Computed values

With DFT-r2SCAN, we obtain for an O atom (bonded to 3 Ga; 3.02 Å from the defect) at interstitial H (charge -1; as H on metal; nearest metals Ga at 1.6 Å, Ga at 1.8 Å, Ga at 3.3 Å, Ga at 3.3 Å and Ga at 3.4 Å) in am-Ga2O3 (remark: not checked against measurements; a learned potential made the glass; usually not the lowest form at this charge; without the cell's charged background, about 0.2 eV higher per unit of positive charge; with the core hole its sign may differ) an O 1s binding energy shift without final-state effects, relative to the O average in the defect-free film of -0.01 eV and an initial-state O 1s core-level shift (CLS) from the same atom's binding energy in the pristine structure of 0.07 eV. With RPBE on rescaled r²SCAN geometries, we obtain for a suspended (110)-oriented film, 0.7 nm in thickness, of Nb (Im-3m) (3 atomic layers, with 6.4 O atoms/nm² adsorbed in an ordered layer on the top face) a N(EF) per atom of the conductor of 1.50 states/(eV atom). With DFT-HSE06, we obtain for Hf0.5Zr0.5O2:(Sc,Mo) in the polar Pca2₁ phase, on 12.5% and 6.25% of cation sites respectively (stress-free, one quasi-random Hf13Zr13Sc4Mo2O64 cell) an average clamped static dielectric constant of 25.1, an εaa(0) at fixed strain, a being the long axis of 19.7, a static dielectric constant along b at fixed strain of 27.3 and a clamped static relative permittivity along the polar axis c of 28.3. With HISS, we obtain for the complex formed by a vanadium-for-silicon substitution and a vacant silicon site in 4H-SiC (on the hexagonal site of Si and the quasi-cubic site of Si, net spin 2 μB at charge -1 and 1 μB at charge -2) (remark: the spin is unsure; a lower electronic state was found; such values missed their lab check) an emission FWHM at 0 K for electron capture in charge state -1 of 0.40 eV and an emission linewidth at 0 K for hole capture by the -2 charge state of 0.36 eV. Calculations on gaseous CrH2 (name: chromium dihydride) with G0W0@ωB97X-D3(BJ)//ωB97X-D3(BJ) (remark: not checked against measurements) yield an electron binding energy of occupied level 1, numbered downward from the highest with degenerate levels taken together of 9.0 eV, an electron binding energy of occupied level 2, numbered downward from the highest with degenerate levels taken together of 9.7 eV, an electron binding energy of occupied level 3, numbered downward from the highest with degenerate levels taken together of 9.8 eV, an electron binding energy of occupied level 4, numbered downward from the highest with degenerate levels taken together of 10.0 eV, an electron binding energy of occupied level 5, numbered downward from the highest with degenerate levels taken together of 10.2 eV and an electron binding energy of occupied level 6, numbered downward from the highest with degenerate levels taken together of 10.8 eV. Calculations on the ligand transfer F* + Al(CH3)3 → CH3* + AlF(CH3)2, which hands CH3 to a top Zn atom (originally bonded to 5 F) on ZnF2(110) surface (1.65 nm² cell) with ωB97M-V//r²SCAN+rVV10 (remark: not checked against measurements) yield an energy of the most strongly bound state found relative to the separated reactants of -2.01 eV and a ΔE_reaction, most strongly bound state found to noninteracting products of 2.18 eV. Calculations on the transition state of the gas-phase ligand exchange Ir(Me-amd)(CO)2 + Al(CH3)3 → Ir(CH3)(CO)2 + Al(Me-amd)(CH3)2 (singlet path, step 1 of 2; Me-amd: N,N'-dimethylacetamidinate) with ωB97X-D3(BJ) yield an Ir–N separation for the bond that undergoes scission in the reaction of 2.13 Å, a bond order (Mayer) of the Ir–N bond broken on going from reactants to products of 0.64, an Al–C separation for the bond that undergoes scission in the reaction of 2.07 Å, a bond order (Mayer) of the Al–C bond broken on going from reactants to products of 0.83, an Ir–C distance (bond formed in the reaction) of 2.50 Å and a Mayer bond order (MBO) of the Ir–C bond created during the reaction of 0.23. Calculations on Cl diffusion along the Σ19 (331)[1-10] symmetric tilt grain boundary in fcc Cu with RPBE (remark: the same calculation in r2SCAN missed its lab check) yield an Arrhenius activation energy for diffusion along [1-10], including any point-defect formation term of 0.81 eV, an Arrhenius activation energy for diffusion along [11-6], including any point-defect formation term of 0.95 eV, an activation energy in the easiest direction minus the bulk value of -0.43 eV and an activation enthalpy of s·δ·Dgb relative to volume diffusion, lowest-energy direction of -1.31 eV. With rev-vdW-DF2//r²SCAN+rVV10, we obtain for the reaction Cu(PMe3)* + PMe3(g) → Cu(PMe3)2* at a top Cu atom (originally bonded to 3 Cl) on CuCl(110) surface (1.60 nm² cell) (remark: not checked against measurements; a state may be metastable; the whole slab distorted, so it may not be the real surface) a reaction energy for uptake of the ligand of -0.94 eV. With HSE06//r²SCAN+rVV10, we obtain for the reaction O(g) → O(surface) on Ge(100)-(2×1) with singly H-capped dimer atoms and 6.3 O/nm² adsorbed (1.28 nm² cell) (remark: r2SCAN+rVV10 missed its lab check on metals; a rebuilt layer, which a real surface needn't reach) a mean ΔE_rxn from zero up to this coverage of -5.29 eV. Calculations on the Ca_{Al}–Mg_{Al} pair in AlN (charge +1, spin 3/2, about Cs symmetry, nucleus: N with 2 Al at 1.86 to 1.87 Å, 1 Mg at 2.11 Å and 1 Ca at 2.20 Å, with the most spin) with r²SCAN on HSE06 geometries (remark: a state with opposed spins is lower; the ground state is unsure) yield an e²Qq/h (¹⁴N) of 5.28 MHz and a ∫(ρ↑ − ρ↓) dV over the atom's Voronoi cell of 0.715 electrons. With r²SCAN+rVV10, we obtain for a single Al atom adsorbed on Ag(100) (remark: this method missed its lab check on barriers) an activation energy for adatom hopping along the easiest direction of 0.586 eV and a surface exchange barrier of 0.448 eV. With rev-vdW-DF2, we obtain for the band of the bend of OH bonded to In and Zr (the 2nd highest in wavenumber of 3 such; one mode per cell) at the reacting site after the step O-ZrCl3* + H2O → O-ZrCl2(OH)* + HCl (earlier: ZrCl4 binds at O-H and loses Cl as HCl) on a-InGaZnO4 surface at a coverage of 6.9 OH/nm² (1.2 nm² cell) (remark: such values missed their lab check in r2SCAN+rVV10; one small patch, and a learned potential made the glass; other bonds also changed, which the equation doesn't show; the product may have lower forms) a harmonic frequency of 857 cm^-1. Calculations on an O atom (bonded to 4 In; 2.88 Å from the defect) at an O vacancy (charge +2; the missing O was bonded to 4 In; nearest metals In at 2.0 Å, In at 2.6 Å, In at 2.6 Å, In at 2.7 Å and In at 3.6 Å) in amorphous In-Ga-Zn-O (In:Ga:Zn = 4:1:1) with DFT-r2SCAN (remark: such values missed their lab check; a learned potential made the glass; includes a lasting rearrangement of the glass) yield a nuclear quadrupole coupling constant C_Q of ¹⁷O of -3.95 MHz and a ηQ of 0.53. Calculations on an ordered monolayer of the alkene C13H27N (Si-H* + R-CH=CH2 → Si-CH2CH2R*, R = 11-aminoundecyl) on H-passivated Si(111) surface with one H per top-layer Si with rev-vdW-DF2 (remark: not checked against measurements; a small difference, which magnifies errors) yield a differential reaction energy per molecule from 3.13 to 3.91 molecules/nm² (negative = favorable) of -2.9 eV and a differential reaction energy per molecule from 3.91 to 5.21 molecules/nm² (negative = favorable) of 0.0 eV. With rev-vdW-DF2, we obtain for adsorbed SiH3 on Ir(111) bearing 1.9 preadsorbed 1,1,1,5,5,5-hexafluoroacetylacetonate (hfac) groups per nm² (1.61 nm² cell, hfac: hexafluoroacetylacetonate) (remark: a bond is so stretched that an adsorbate may be little more than its pieces; an adsorbed state may be short-lived) a net charge of the adsorbed species by Bader analysis of 0.83 e, a ΔWF on adsorption of -0.16 eV and a maximum harmonic vibrational wavenumber of the adsorbate of 2124 cm^-1. With DFT-r2SCAN, we obtain for interstitial O atom in the vicinity of the a-HfO2/a-SiO2 interface (4.0 Å into the amorphous SiO2 from interface 1, bonded to 2 O at charge +2, bonded to 3 Hf at charge -2) (remark: one site in one model; the defect moves or rebonds away from this site; not converged with the cell's size; its depth differs with its charge; the same calculation in HSE06 missed its lab check) an ε(0/-2) − E_VBM, a-HfO2 of 0.67 eV. With BEEF-vdW on rev-vdW-DF2 geometries, we obtain for an ordered monolayer of the carboxylic acid C9H18O2 (R-COOH → RCOO* + H*, R = octyl, H* on a surface anion) on clean MgO(100) surface (3.79 molecules per nm², 1 per cell) (remark: not checked against measurements) a grafting energy per molecule from the vapour onto the ungrafted surface (favourable when negative) of -1.69 eV. With LAK ΔSCF on r²SCAN geometries, we obtain for a Ti atom (bonded to 4 N at 2.02 to 2.11 Å and 1 O at 2.11 Å; 3.0 Å from the defect's centre; in the electrode's outer plane that the polarization points towards) at a Ti vacancy (in the electrode's outer plane that the polarization points towards) in a stack of TiN(111)/orthorhombic Hf0.5Zr0.5O2/TiN(111) stack (remark: atoms' shifts narrowly missed their lab check; one small model of the interface; atoms move off their sites; the stack's own moments are left out) a Ti 2p3/2 core-electron binding energy (CEBE) from the Fermi level, with one-line calibration to experiment of 454.46 eV and a Ti 2p BE shift vs. the mean BE inside the defect-free electrode of -0.53 eV. With HSE06 ΔSCF, we obtain for the mean line of the regular Hf atoms inside the amorphous HfO2 in a stack of HfO2/nitrided SiO2/Si(001) (remark: one small model of the interface) a difference of the Hf 4f binding energy from that of gaseous HfF4 (the solid's counted from the valence band maximum of Si, and the gas's from the vacuum level) of -8.55 eV. Calculations on the elementary step SiBr3Cl* → SiBr3* + Cl* on the Si-terminated (210) surface of HfSi (cell with b < c < a) with rev-vdW-DF2 (remark: this method missed its lab check; the path may rise further; only an estimate, as no saddle converged; further bonds break past the saddle) yield a reaction barrier measured from the adsorbed reactant of 0.00 eV and a transition-state energy referenced to the vapor-phase reactant of -0.88 eV. With DFT (LDA), we obtain for a bilayer of PtSSe (S-Pt-Se from the bottom) on PtS2 in AbC BaC stacking (sites lettered from the bottom, anions in capitals, strained to a common lattice) (remark: not checked against measurements) a stacking energy with respect to AbC AcB of 3.29 meV per unit cell, a spacing of the atomic planes bounding the van der Waals gap of 2.591 Å, an electrostatic potential step Δφ across the slab (vacuum above minus below) of 518.8 mV, a rigid-layer shear mode frequency of 21.8 cm^-1 and an ω_LBM (rigid layers) of 33.9 cm^-1. Calculations on H transfer to the surface (Si3H8* → SiH3SiHSiH3* + H*) on the Si-terminated Mo3Si(110) slab with a preadsorbed Cl layer of 8.9 atoms nm⁻² (1.35 nm² cell) with harmonic transition-state theory on RPBE//rev-vdW-DF2 (remark: the saddle has no imaginary mode on a rigid slab; the layer rearranges into a higher form than its reference, and a lower one may exist; the barrier may be too low, as DFT didn't follow the whole path; the saddle is mainly another motion than the bond's breaking; the reactant is unbound in this method, so this means little) yield a base-10 logarithm of the forward reaction rate constant in s⁻¹ at 200 °C of -29.9, a base-10 logarithm of the forward reaction rate constant in s⁻¹ at 300 °C of -23.0 and a base-10 logarithm of the forward reaction rate constant in s⁻¹ at 400 °C of -18.2. Calculations on the second transition state in the aqueous oxidation of the Si-Ge bond of Si(OH)-Ge at a corner of a ten-atom cage cut from silicon and capped with H, as on a (111) face, with Si elsewhere (a cluster model of SiGe) by peracetic acid (3 further explicit waters, etchant at 1 mol/L, multistep oxidation; at this point: Ge-O forms, Si-Ge breaks and O-O breaks) with ωB97M-V/SMD//B3LYP-D4 yield a Wiberg bond order (WBO) of the silicon–germanium bond to the leaving group of 0.75, an IAO charge on the central Si atom of 0.83 e and a leaving-germanium IAO charge of 0.02 e. Calculations on one impact of a neutral 25 eV Kr atom on Mo(110), with half a layer of O in threefold hollows (2×1) (incident along the normal, aimed at a point 0.1 Å from the highest Mo atom, on a line that passes 1.77 Å from O 1.1 Å above the top and 1.78 Å from O 1.1 Å above the top, slab at 0 K, at the moment of the greatest force on the projectile) with DFT-r2SCAN (remark: not checked against measurements; one trajectory, not a mean) yield a potential energy referenced to the undisturbed surface and a distant projectile of 14.78 eV. With transition-state theory on rev-vdW-DF2//r²SCAN+rVV10, we obtain for the reaction O-BMe2* + O3 → O-BMe(OOOMe)* (oxidant's insertion; following O-H* + BMe3 → O-BMe2* + CH4; the grafted B is bonded to one O of the surface) on α-cristobalite SiO2(101) with 4.9 Q3 silanols (single Si-OH) per nm² (1.63 nm² cell) (remark: not checked against measurements; a barrierless path may exist; a lower path may exist; one determinant describes ozone poorly; other bonds change too) a log10 of the reaction rate per free site in s⁻¹ from the gas at 1 Torr and 100 °C of 2.2, a log10 of the reaction rate per free site in s⁻¹ from the gas at 1 Torr and 200 °C of 2.1, a log10 of the reaction rate per free site in s⁻¹ from the gas at 1 Torr and 300 °C of 2.1, a log10 of the reaction rate per free site in s⁻¹ from the gas at 1 Torr and 400 °C of 2.1, a log10[k(100 °C)/s⁻¹], starting from the adsorbed state of 9.2 and a log10[k(200 °C)/s⁻¹], starting from the adsorbed state of 9.6. With LAK on r²SCAN geometries, we obtain for a Ga atom (bonded to 4 O and 1 H; to 4 O without the defect; 1.89 Å from the defect) at interstitial H (charge -1; as H on metal; nearest metals Ga at 1.5 Å, Ga at 1.9 Å, Ga at 2.8 Å, In at 3.0 Å and Ga at 3.1 Å) in amorphous In-Ga oxide (In:Ga = 1:2) (remark: such values missed their lab check; a learned potential made the glass; usually not the lowest form at this charge) a ⁷¹Ga quadrupolar coupling constant C_Q of 19.1 MHz. Calculations on a Ga atom (bonded to 4 O; 3.24 Å from the defect) at an O vacancy holding one H (charge +1; as H on metal; the missing O was bonded to 2 Ga and 1 Zn; nearest metals Zn at 1.9 Å, Ga at 2.0 Å, Ga at 2.5 Å, Ga at 3.1 Å and Ga at 3.2 Å) in non-crystalline Ga-Zn oxide of metal composition Ga:Zn = 2:1 with LAK on r²SCAN geometries (remark: such values missed their lab check; a learned potential made the glass) yield a ⁷¹Ga quadrupolar coupling constant C_Q of 14.6 MHz. With RPBE + harmonic transition-state theory on rescaled rev-vdW-DF2 geometries and vibrations, we obtain for inward diffusion of O at the Si-terminated (10-11) facet of the hexagonal phase of MoSi2 (1.4 O atoms/nm², from its most stable site on the surface to that up to 2.15 Å deep) (remark: not checked against measurements; the saddle leads to a state with a displaced host atom) a decimal logarithm of the rate constant k in reciprocal seconds at 200 °C of -15.5, a decimal logarithm of the rate constant k in reciprocal seconds at 300 °C of -10.5 and a decimal logarithm of the rate constant k in reciprocal seconds at 400 °C of -7.0. Calculations on a Zn atom (bonded to 4 O; 3.58 Å from the defect) at an O vacancy holding one H (charge +1; as H on metal; the missing O was bonded to 2 In and 2 Zn; nearest metals Zn at 1.8 Å, In at 2.0 Å, In at 2.5 Å, Zn at 2.7 Å and In at 3.5 Å) in amorphous In-Ga-Zn-O (In:Ga:Zn = 2:1:3) with DFT-r2SCAN (remark: not checked against measurements; a learned potential made the glass; without the cell's charged background, about 0.2 eV higher per unit of positive charge; with the core hole its sign may differ) yield a Zn 1s binding energy shift without final-state effects, relative to the Zn average in the defect-free film of 0.62 eV and an initial-state Zn 1s core-level shift (CLS) from the same atom's binding energy in the pristine structure of 0.04 eV. With DFT-r2SCAN, we obtain for silver diffusing by the vacancy mechanism in HfC (Fm-3m) (on C's site, paired with a vacancy of C) (remark: this method missed its lab check) an activation energy for diffusion with a frozen-in vacancy concentration of 3.77 eV. Calculations on an ordered monolayer of the carboxylic acid C13H23F3O2 (R-COOH → RCOO* + ½ H2, R = 12,12,12-trifluorododecyl) on clean TiN(100) surface with r²SCAN+rVV10 on rev-vdW-DF2 geometries (remark: this kind of calculation missed its lab check) yield a grafting density giving the lowest per-molecule energy (of 3.2, 3.74 and 4.48) of 4.48 molecules/nm².